DFT results

1. Mn-doped tetragonal (P42/nmc) HfO2 with Mn on 9.38% of cation sites and compensating vacancies on 4.69% of O sites, stress-free, one quasi-random Hf29Mn3O61 cell: r2SCAN meta-GGA (remark: not checked against measurements; the tetragonal cell is distorted, and is tetragonal only on average) mean high-frequency relative permittivity 4.68
2. the gas-phase dissociation GeF3Cl⁻ → GeF3⁻ + Cl: ωB97M-V//ωB97X-D3(BJ) (remark: not checked against measurements) dissociation energy (T = 0 K) 1.88 eV
3. non-crystalline In–Ga–Zn oxide with [In]:[Ga]:[Zn] = 4:2:3, O atom (bonded to 3 In and 1 Zn; 3.38 Å from the defect) at an O vacancy holding two H (charge +2; as one H on metal and a hydroxyl; the missing O was bonded to 1 In, 1 Ga and 2 Zn; nearest metals Ga at 1.8 Å, Zn at 2.1 Å, In at 2.5 Å, Zn at 2.9 Å and Zn at 3.5 Å): r2SCAN meta-GGA (remark: not checked against measurements; a learned potential made the glass; without the cell's charged background, about 0.2 eV higher per unit of positive charge; with the core hole its sign may differ) initial-state O 1s core-level shift (CLS) from the mean O binding energy in the defect-free film 0.57 eV, O 1s binding energy shift without final-state effects, relative to the same atom in the absence of the defect 0.24 eV
4. Si-I, Mn at a substitutional site, charge +1, spin 1, about Td symmetry, nucleus: Mn with 4 Si at 2.48 to 2.49 Å, part of the defect and with the most spin: r2SCAN on HSE06 geometries (remark: transition-metal guests' couplings missed their lab check; may be spin-contaminated; the orbital term is left out, and may be large) isotropic part of the manganese-55 hyperfine interaction 58.4 MHz, ⁵⁵Mn anisotropic hyperfine coupling b (A∥ = a + 2b) 0.00 MHz
5. *CH3CCH → *CH3CC + *H over Ru(10-11): r2SCAN+rVV10//rev-vdW-DF2 (remark: the same calculation in rev-vdW-DF2 missed its lab check) forward barrier Ea,fwd, referenced to the adsorbed reactant 0.48 eV, ETS − E(gas-phase reactant) -3.15 eV
6. reaction of the HF2⁻ anion with Si(OSiH3)F2–OSiH3 (model compound for SiO2) that cleaves the Si–O linkage in water, 3 further explicit waters, etchant at 1 mol/L, associative path: r2SCAN-D4/SMD//B3LYP-D4 (remark: this method missed its lab check; in ωB97M-V/SMD it lies below a neighboring minimum, so is no barrier from that side) G(TS1) − G(separated reactants) for Si–F formation at 25 °C 23.2 kJ/mol
7. W2N (No. 141), hydrogen atoms randomly occupying nitrogen lattice sites, 12.0 per 100 lattice sites, or 36% of the N sites, atoms at rest, averaged over directions: r2SCAN + Kubo-Greenwood on PBEsol geometries (remark: not checked against measurements) residual resistivity ρ0 82.4 μΩ cm, specific residual resistivity of the defects ρ0/c 6.9 μΩ cm per % of sites
8. gas-phase dissociative ionization e⁻ + IrMeF → IrMe⁺ + F + 2 e⁻: r2SCAN-D4//ωB97X-D3(BJ) (remark: not checked against measurements; a ground state's spin is unsure) thermodynamic energy threshold E_thr at 0 K 12.52 eV
9. a-InGaZnO4 obtained at a quenching rate of 3 K ps⁻¹, O atom (bonded to 3 In and 1 Zn; 2.87 Å from the defect) at interstitial H (charge +1; as a hydroxyl; nearest metals Zn at 2.4 Å, Zn at 2.4 Å, In at 2.5 Å, Ga at 2.6 Å and Ga at 2.9 Å): HSE06 on r2SCAN geometries (remark: such values missed their lab check; a learned potential made the glass; includes a lasting rearrangement of the glass) ¹⁷O C_Q 1.09 MHz
10. tetragonal ZrO2, Se on the O site, in the growth that favours it most, with chemical potentials relative to the elements of -1.51 eV for Se and -4.72 eV for O: r2SCAN with HSE06 band edges (remark: not checked against measurements) E_form at the VBM (q = +4) -5.49 eV, E_form at the VBM (q = +3) -3.05 eV, E_form at the VBM (q = +2) -1.48 eV, E_form at the VBM (q = +1) 2.10 eV, E_form at the VBM (q = 0) 3.92 eV, E_form at the VBM (q = -1) 9.18 eV
11. near-interfacial V_O defect with one H atom added, a-Al2O3 on a-InGaZnO4, 2.0 Å into the amorphous Al2O3 from interface 2: TASK (remark: one site in one model; shallow levels aren't counted; the passivant doesn't stay bonded at the defect; a nearby site is lower; a lower state of another sort isn't counted; includes a wider rearrangement of the stack) stable charge state at the VBM of amorphous InGaZnO4 3 e, equilibrium defect charge in the n-type limit, EF = EC of amorphous InGaZnO4 1 e
12. wurtzite Al0.75Sc0.25N with B on 8.33% of the cation sites, (0001) film at 0% biaxial strain, one quasi-random Al32Sc12B4N48 cell: r2SCAN+rVV10 effective coordination number of nitrogen 3.2, mean bond length at N sites 1.833 angstrom
13. Al-doped monoclinic ZrO2 (P21/c) with Al on 6.25% of cation sites and charge-compensating vacancies on 1.56% of O sites, clamped to the polar phase's (111) plane at +3% biaxial strain, in its own lowest orientation, one quasi-random Zr30Al2O63 cell: r2SCAN+rVV10 (remark: not checked against measurements) short lattice constant of the pseudocubic cell 5.002 angstrom, length of the middle pseudocubic axis 5.155 angstrom, largest of the three pseudocubic cell lengths 5.315 angstrom
14. α-cristobalite SiO2(101) with 4.9 × 10¹⁴ F atoms per cm², reaction Si* + F* + CF3COOH(g) → Si(CF3COO)* + HF(g) at a top Si atom (originally bonded to 3 O and 1 F), 1.63 nm² cell: ωB97M-V//r2SCAN+rVV10 (remark: not checked against measurements) reaction energy of the ligand's uptake 0.49 eV
15. a 2-atom Ru cluster on bare β-Mo2N(001), lowest form found, unreacted with the surface: DFT (PBEsol) (remark: the same calculation in r2SCAN+rVV10 missed its lab check; rests on an intact structure that is metastable against reacting with the surface) average adatom–adatom binding energy per atom of the cluster, isolated-adatom reference (positive = attractive) 0.01 eV, detachment energy of one atom to an isolated adatom 0.02 eV, formation energy per atom relative to the bulk metal 1.70 eV, per-atom atomisation energy of the adsorbed cluster into gas-phase atoms, leaving the clean slab 6.07 eV
16. amorphous ternary oxide containing gallium and zinc in a mole ratio of 2 to 1, Ga atom (bonded to 4 O; 3.55 Å from the defect) (the lower in coupling of 2 such) at an O vacancy holding two H (charge +2; as one H on metal and a hydroxyl; the missing O was bonded to 3 Ga; nearest metals Ga at 1.6 Å, Ga at 2.0 Å, Ga at 2.3 Å, Zn at 3.1 Å and Ga at 3.2 Å): LAK on r2SCAN geometries (remark: such values missed their lab check; a learned potential made the glass) nuclear quadrupole coupling constant C_Q of ⁷¹Ga -20.7 MHz
17. gaseous Ir(PF3)4, name: tetrakis(trifluorophosphine)iridium: binary-encounter-Bethe (BEB) theory on Hartree-Fock orbitals with an ωB97M-V threshold (remark: not checked against measurements; Hartree-Fock's electronic state may differ from DFT's) ⟨σ_ion v⟩ for Maxwellian electrons at kT_e = 2 eV 3.3e-16 m³/s, ⟨σ_ion v⟩ for Maxwellian electrons at kT_e = 3 eV 2.4e-15 m³/s, ⟨σ_ion v⟩ for Maxwellian electrons at kT_e = 5 eV 1.7e-14 m³/s, ⟨σ_ion v⟩ for Maxwellian electrons at kT_e = 10 eV 1.1e-13 m³/s
18. van der Waals heterostructure of monolayer InSe on polar monolayer Al2Te3 (α-In2Se3 structure), 1×1 on 1×1 cells, the polar layer strained to fit, the polar layer's dipole towards InSe, which lies on its fourfold side: HSE06-D3(BJ) on r2SCAN+rVV10 geometries (remark: not checked against measurements) voltage of the top-side vacuum with respect to the bottom-side vacuum 1.399 V
19. amorphous ternary oxide containing indium and gallium in a mole ratio of 1 to 1, interstitial H (charge -1; with two electrons trapped on metals): r2SCAN meta-GGA (remark: not checked against measurements; a learned potential made the glass; without the cell's charged background, about 0.2 eV higher per unit of positive charge; with the core hole its sign may differ; some sites may ionize in a larger cell; some sites aren't minima in HSE06; most sites include a lasting rearrangement of the glass; most sites are probably less stable than at charge +1) site-averaged initial-state chemical shift of the O 1s binding energy (mean for O up to 4 Å from the defect, OH groups excluded, relative to their own defect-free values, 16 defect sites) -0.09 eV, initial-state O 1s BE shift (avg. over non-OH O within 4 Å of the defect vs. same atoms without it, min. of 16 sites) -0.29 eV, initial-state O 1s ⟨EB(with defect) − EB(without defect)⟩ over the same non-OH O atoms within 4 Å of the defect (maximum of 16 sites) 0.04 eV
20. Ge:Ga (Fd-3m, [Ga] = 6.8×10²⁰ cm⁻³, 1.56% of Ge sites), periodic array of neutral dopants, at the undoped r2SCAN lattice, no spin-orbit coupling, conduction band edge taken at L: r2SCAN meta-GGA (remark: not checked against measurements) depth of EF below the valence-band edge for rigid undoped-host bands with the same hole count 0.328 eV, DOS at the Fermi level in the rigid-band approximation (undoped host, same hole density) 3.4e+21 per eV per cm³
21. antipolar orthorhombic Hf0.5Zr0.5O2 (space group Pbca) in which yttrium and gadolinium substitute for 3.12% and 3.12% of the cations, respectively, and 1.56% of the oxygen sites are left empty to compensate, stress-free, one quasi-random Hf15Zr15YGdO63 cell: r2SCAN+rVV10 effective coordination number of yttrium 6.8, mean bond length at Y sites 2.265 angstrom, effective coordination number of hafnium 6.8, mean bond length at Hf sites 2.133 angstrom, effective coordination number of zirconium 6.7, mean bond length at Zr sites 2.146 angstrom
22. an adlayer of CN on Al-terminated γ-TiAl(110), 1.37 nm² cell: optB88-vdW//rev-vdW-DF2 (remark: not checked against measurements; the surface itself rearranges; lies above a mixture of thinner and denser layers in rev-vdW-DF2) average formation energy ΔE_form per adsorbed species at 5.8 adsorbates/nm², with gaseous CH4, NH3 and H2 as references 1.25 eV, average formation energy ΔE_form per adsorbed species at 7.3 adsorbates/nm², with gaseous CH4, NH3 and H2 as references 1.27 eV
23. Cu (No. 225), substitutional Al (Cu site) at the 1/2⟨110⟩ dislocation of 60° character, Burgers vector 1/2⟨110⟩, line along ⟨110⟩, glide plane (111), one defect per 7.6 Å of line: DFT (PBEsol) (remark: the same calculation in r2SCAN missed its lab check) dislocation binding energy Eb (Eb > 0 means attraction) 0.12 eV
24. Ge(111) with a monolayer of H (one on each outermost Ge atom), etch step (*Ge)3GeH + H2O(g) + H2O(g) → (*Ge)2GeH(OH) + *GeH + H2O(g) (H2O breaking the Ge-Ge back bond, with a second H2O as the proton's relay), 1.25 nm² cell: rev-vdW-DF2//r2SCAN+rVV10 (remark: not checked against measurements) E_coads (both molecules before reaction, negative when bound) -0.48 eV, E(separated products) − E(separated reactants) 0.91 eV, ΔE_rxn from isolated reactants to adsorbed products (before desorption) 0.67 eV, energy required to desorb the volatile reaction product 0.24 eV
25. non-crystalline In–Ga–Zn oxide with [In]:[Ga]:[Zn] = 3:1:1, In atom (neighbours O at 2.06, 2.07, 2.12, 2.12 and 2.40 Å; nearest metal Ga at 3.17 Å; 3.98 Å from the defect) at an O vacancy holding one H (charge 0; as H on metal; the missing O was bonded to 3 In and 1 Ga; nearest metals Ga at 1.6 Å, In at 2.3 Å, In at 2.5 Å, In at 3.6 Å and Ga at 3.8 Å): LAK on r2SCAN geometries (remark: not checked against measurements; a learned potential made the glass; it may ionize in a larger cell; the isotropic part lacks core polarization; this form is never the stable one in HSE06) ¹¹⁵In isotropic hyperfine coupling constant 114 MHz, principal value of A(¹¹⁵In) with the smallest magnitude 111 MHz, second-strongest principal hyperfine coupling to the indium-115 nucleus 111 MHz, principal ¹¹⁵In hyperfine coupling constant of greatest magnitude 121 MHz
26. non-crystalline In–Ga–Zn oxide with [In]:[Ga]:[Zn] = 10:1:1, In atom (bonded to 6 O at 2.15 to 2.27 Å), defect-free, quenched sample 1: r2SCAN meta-GGA (remark: such values missed their lab check, which had only other elements; a learned potential made the glass) quadrupole coupling constant C_Q of ¹¹⁵In 99 MHz, EFG asymmetry parameter η 0.39
27. freestanding Hf0.5Zr0.5O2 membrane with (011) faces and 8 cation layers, derived from the monoclinic P21/c polymorph, Hf and Zr in alternate planes, 2×1 cell, bare: LDA on r2SCAN+rVV10 geometries (remark: not checked against measurements) E_surf (mean of both faces) 1.76 J m⁻², relative energy with the bulk monoclinic (P21/c) phase set to zero 515.3 meV per cation, absolute difference in E_vac between the top and bottom surfaces 0.00 eV
28. a-Si3N4 (NH2 areal density = 4.3 nm⁻², NH areal density = 4.3 nm⁻²), etch step (*N)SiF3 + HF(g) + H2O(g) → *NH + H2O(g) + SiF4(g) (HF breaking the last Si-N back bond, with H2O as the proton's relay; once the site has reacted with 2 HF; the site also has a dative bond to *NH2), at the Si that starts bonded to F at 1.61, F at 1.61, F at 1.63, N at 1.72 and N at 2.15 Å, whose 1.72 Å bond breaks, 1.16 nm² cell: transition-state theory on HSE06-D3(BJ)//r2SCAN+rVV10 with a ωB97M-V cluster correction (remark: r2SCAN+rVV10 missed its lab check on barriers; a higher saddle may lie on the way; its edge-sharing tetrahedra may be unusually reactive; one patch of a glass that a learned potential made; one site of one small amorphous model; the surface is metastable, as it has a lower form) log10 of the rate constant in s⁻¹ for reaction from the adsorbed state at 25 °C -12.2, log10 of the rate constant in s⁻¹ for reaction from the adsorbed state at 250 °C -2.0, log10 of the rate constant in s⁻¹ for reaction from the adsorbed state at 600 °C 3.4
29. In–N bond cleavage in In(OH)2(H2O)-NH2 (a cluster model of InN) by HCl in aqueous solution, 3 further explicit waters, etchant at 1 mol/L, its parts already together, a path on which the metal first binds the new group: ωB97M-V/SMD//B3LYP-D4 (remark: this method missed its lab check; the metal has fewer neighbors than in many solids, so may react far more easily than its film; the metal may hold too few waters; ωB97M-V's barriers on metals are below measured ones) Gibbs free energy of activation ΔG‡ at 25 °C for the greatest climb from the reactants or any previously reached minimum 47.8 kJ/mol, log10 of the Eyring rate constant per bond (s⁻¹) at 25 °C and 1 M preassociated etchant 4.4
30. CN adsorbed on the Mo(111) surface: rev-vdW-DF2 (remark: this method missed its lab check) formation energy w.r.t. CH4(g) + NH3(g) + H2(g) 0.59 eV
31. initially bare Ir(111), after adsorbing 5.2 F per nm², reaction HF(g) → F(surface) + 1/2 H2(g), 0.76 nm² cell: rev-vdW-DF2//r2SCAN+rVV10 (remark: r2SCAN+rVV10 missed its lab check) average ΔE of reaction over the coverage range from zero to the present coverage 0.28 eV
32. Cd_i in a-SiCN:H ([H] = 39 at.%), charge 0, mean over cells: PBEsol on r2SCAN geometries (remark: not checked against measurements; the glass is a bond-switching model) ΔE‡ for 10 Å migration from the lowest-energy site 0.81 eV